With r²SCAN, we obtain for Al4B6O15 (R3) a constant-volume specific heat capacity at 298 K of 0.815 J/g·K.
With r2SCAN+U, we obtain for CuNi2TeO6 (P1) a constant-volume specific heat capacity at 298 K of 0.469 J/g·K.
With r²SCAN, we obtain for BaMo$_2$O$_{11}$Se$_2$ (Cmc2$_1$, orthorhombic) a constant-volume specific heat capacity at 298 K of 0.451 J/g·K.
Calculations on VSc$_2$CaO$_6$ (P1, triclinic) with r2SCAN+U yield a constant-volume specific heat capacity at 298 K of 0.690 J/g·K.
Calculations on AgYBaTe$_2$S (Cmcm, orthorhombic) with r2SCAN+rVV10 yield a constant-volume specific heat capacity at 298 K of 0.233 J/g·K.
With r2SCAN+rVV10, we obtain for BaS3 (P-421m) a constant-volume specific heat capacity at 298 K of 0.388 J/g·K.
Calculations on SnICl (Pnma, orthorhombic) with r2SCAN+rVV10 yield a constant-volume specific heat capacity at 298 K of 0.260 J/g·K.
Calculations on Sr$_2$MnB$_2$O$_6$ (C2/m, monoclinic) with r2SCAN+U yield a constant-volume specific heat capacity at 298 K of 0.547 J/g·K.